DFT results

Cd8S4Se3Te [Pm, #6], neutral Te-on-Cd antisite defect (TeCd) (site 3 of 8), 32-atom cell, from the pure elements | DFT (PBE) | E_form: 2.78 eV
ordered Sn0.5Si0.5O2 [Cmmm, #65], neutral Li at an interstitial site (Li(i)), 24-atom cell, from the pure elements | DFT (PBEsol) | E_form: 0.67 eV
AsGa6P3Sb2 [P1, #1], neutral As-on-Sb antisite defect (AsSb), 48-atom cell, from the pure elements | r2SCAN meta-GGA | E_form: -0.68 eV
C49 hafnium disilicide [Cmcm, #63], neutral Si vacancy defect (VSi) (next to 4 Hf and 4 Si), 30-atom cell, Si-rich | r2SCAN meta-GGA | E_form: 1.49 eV
ZnSiO3 [C2/m], neutral O vacancy (next to 3 Si and 1 Zn), 30-atom cell, from the pure elements | SevenNet-0 (machine-learned potential) | E_form: 5.78 eV
ordered In0.4Al0.6P [Cm, #8], neutral Al-on-In antisite defect (AlIn) (site 1 of 2), 30-atom cell, from the pure elements | PBE+D2 (remark: doubtful: it includes the strain energy of another functional's geometry) | E_form: -1.29 eV
BiGeSb3Te7 [P3m1, #156], neutral Te vacancy defect (VTe) (site 3 of 7), 36-atom cell, from the pure elements | DFT-LDA (remark: doubtful: it includes the strain energy of another functional's geometry) | E_form: 1.96 eV
Mg4ZnO5 [R-3m], neutral Mg vacancy (site 1 of 2), 40-atom cell, from the pure elements | DFT (PBEsol) | E_form: 7.86 eV